PtNi$_2$Cu$_4$ intermetallic in R3m was studied in EAM (force field), where its bulk modulus equals 140 GPa. strontium hafnium selenide (SrHfSe$_3$) in Pm$\bar{3}$m was studied in PBEsol, where its bulk modulus equals 69 GPa.